DFT-LDA run on NbCo₃Si₂ [P4/mmm] (remark: doubtful: it includes the strain energy of another functional's geometry) finished: formation energy per atom = -0.56 eV per atom